Crystal & Symmetry & System & Method & Result \\
\hline
tantalum(V) oxide & #12 & uniaxial strain ε = +2.4% along [001] & HSE06 & distance from tantalum to the furthest atom in its first coordination sphere 2.065 Å; mean ε$_{trans}$ -0.490 % \\
wolframite-type scandium orthotantalate & - & uniaxial strain ε = -1.2% along [010] & HSE06 & distance from tantalum to the furthest atom in its first coordination sphere 2.122 Å \\
PtS$_{4}$Se$_{2}$Ta$_{2}$ & #12 & at 6 gigapascals & r²SCAN+D3(BJ) & distance from tantalum to the furthest atom in its first coordination sphere 2.590 Å; volume strain ε$_{V}$ -9.881 % \\
Mo$_{2}$Ta$_{3}$W$_{3}$ & #71 & uniaxial strain ε = +1.2% along [001] & r²SCAN & distance from tantalum to the furthest atom in its first coordination sphere 2.845 Å; mean ε$_{trans}$ -0.371 % \\
LuSe$_{4}$Ta & #13 & at 0.5 gigapascals & HSE06 & distance from tantalum to the furthest atom in its first coordination sphere 2.652 Å; volume strain ε$_{V}$ -0.714 % \\
thoreaulite (O$_{6}$SnTa$_{2}$) & - & at 5 gigapascals & HSE06 & distance from tantalum to the furthest atom in its first coordination sphere 2.123 Å; volume strain ε$_{V}$ -3.861 % \\
B$_{6}$Ta$_{5}$Zr & #12 & under biaxial strain of -2% in the (001) plane & r²SCAN & distance from tantalum to the furthest atom in its first coordination sphere 2.350 Å; out-of-plane strain ε$_{⊥}$ for the (001) orientation 1.312 % \\
C$_{4}$Cr$_{2}$MoTa & #25 & uniaxial strain ε = +1.5% along [010] & r²SCAN & distance from tantalum to the furthest atom in its first coordination sphere 2.252 Å; mean ε$_{trans}$ -0.325 % \\
Ir$_{10}$TaV & #44 & under biaxial strain of +3.6% in the (001) plane & r²SCAN & distance from tantalum to the furthest atom in its first coordination sphere 2.915 Å; out-of-plane strain ε$_{⊥}$ for the (001) orientation -2.619 % \\
C$_{3}$TaTi$_{3}$ & #63 & under biaxial strain of -1.6% in the (010) plane & r²SCAN & distance from tantalum to the furthest atom in its first coordination sphere 2.164 Å; out-of-plane strain ε$_{⊥}$ for the (010) orientation 1.032 % \\
ZrTa4Mo & Amm2 & -1.5% biaxial strain in the (010) plane & r²SCAN & distance from tantalum to the furthest atom in its first coordination sphere 3.427 Å; out-of-plane strain ε$_{⊥}$ for the (010) orientation 1.840 % \\
LaLu$_{2}$O$_{7}$Ta & #63 & under biaxial strain of +1.5% in the (001) plane & r²SCAN & distance from tantalum to the furthest atom in its first coordination sphere 1.996 Å; out-of-plane strain ε$_{⊥}$ for the (001) orientation -0.966 % \\
Mo$_{5}$Ta$_{3}$ & #44 & at 8 gigapascals & r²SCAN & distance from tantalum to the furthest atom in its first coordination sphere 3.203 Å; volume strain ε$_{V}$ -2.982 % \\
CsGeS$_{5}$Ta & #2 & under biaxial strain of +3.6% in the (001) plane & r²SCAN & distance from tantalum to the furthest atom in its first coordination sphere 2.688 Å; out-of-plane strain ε$_{⊥}$ for the (001) orientation -2.591 % \\
Ta5Rh & Cmmm & +1% uniaxial strain along [100] & r²SCAN & distance from tantalum to the furthest atom in its first coordination sphere 3.309 Å; mean ε$_{trans}$ -0.379 % \\
IrMo$_{3}$Ta$_{4}$ & #47 & - & r²SCAN & distance from tantalum to the furthest atom in its first coordination sphere 2.815 Å \\
ordered Ta$_{3}$Te$_{1.5}$S$_{0.5}$ & #38 & - & r²SCAN+D3(BJ) & distance from tantalum to the furthest atom in its first coordination sphere 3.414 Å \\
C$_{3}$Nb$_{2}$Ta$_{2}$Ti$_{2}$ & #12 & under biaxial strain of -0.75% in the (001) plane & r²SCAN & distance from tantalum to the furthest atom in its first coordination sphere 2.174 Å; out-of-plane strain ε$_{⊥}$ for the (001) orientation 0.634 % \\
Ta$_{3}$W$_{13}$ & #38 & at 5 gigapascals & r²SCAN & distance from tantalum to the furthest atom in its first coordination sphere 2.785 Å; volume strain ε$_{V}$ -1.629 % \\
ZrTaW2C4 & C2/m & at 1.5 GPa & r²SCAN & distance from tantalum to the furthest atom in its first coordination sphere 2.280 Å; volume strain ε$_{V}$ -0.461 % \\
Pt$_{3}$Se$_{8}$Ta & #12 & uniaxial strain ε = +0.8% along [001] & r²SCAN+D3(BJ) & distance from tantalum to the furthest atom in its first coordination sphere 2.607 Å; mean ε$_{trans}$ -0.345 % \\
Co$_{5}$Ta$_{3}$ & #65 & at 4 gigapascals & r²SCAN & distance from tantalum to the furthest atom in its first coordination sphere 2.965 Å; volume strain ε$_{V}$ -1.543 % \\
Ti2TaAl3 & Cmmm & - & r²SCAN & distance from tantalum to the furthest atom in its first coordination sphere 2.855 Å \\
ordered Ta$_{0.25}$Nb$_{0.75}$CoP & #6 & at 6 gigapascals & r²SCAN & distance from tantalum to the furthest atom in its first coordination sphere 2.972 Å; volume strain ε$_{V}$ -2.187 % \\
TaNb3AsP3 & Cm & -3% biaxial strain in the (001) plane & r²SCAN & distance from tantalum to the furthest atom in its first coordination sphere 2.588 Å; out-of-plane strain ε$_{⊥}$ for the (001) orientation 2.568 % \\
MoS$_{6}$TaW & #8 & under biaxial strain of +1% in the (001) plane & r²SCAN+D3(BJ) & distance from tantalum to the furthest atom in its first coordination sphere 2.456 Å; out-of-plane strain ε$_{⊥}$ for the (001) orientation -0.303 % \\
ordered Ta$_{0.2}$Nb$_{0.8}$Ru & #10 & uniaxial strain ε = +0.8% along [001] & r²SCAN & distance from tantalum to the furthest atom in its first coordination sphere 2.659 Å; mean ε$_{trans}$ -0.273 % \\
Ru$_{2}$TaTi & #51 & under biaxial strain of +0.5% in the (010) plane & r²SCAN & distance from tantalum to the furthest atom in its first coordination sphere 3.225 Å; out-of-plane strain ε$_{⊥}$ for the (010) orientation -0.394 % \\
TaV$_{2}$ & #65 & uniaxial strain ε = +0.8% along [100] & r²SCAN & distance from tantalum to the furthest atom in its first coordination sphere 3.122 Å; mean ε$_{trans}$ -0.318 % \\
Ta3ReS6Se2 & Imm2, orthorhombic & -1.5% biaxial strain in the (010) plane & r²SCAN+D3(BJ) & distance from tantalum to the furthest atom in its first coordination sphere 2.563 Å; out-of-plane strain ε$_{⊥}$ for the (010) orientation 0.789 % \\
TaPtSe3Te & Cm & -2% biaxial strain in the (100) plane & r²SCAN+D3(BJ) & distance from tantalum to the furthest atom in its first coordination sphere 3.003 Å; out-of-plane strain ε$_{⊥}$ for the (100) orientation 2.099 % \\
tantalum diarsenide & #12 & uniaxial strain ε = -1.5% along [010] & r²SCAN & distance from tantalum to the furthest atom in its first coordination sphere 3.371 Å; mean ε$_{trans}$ 0.294 % \\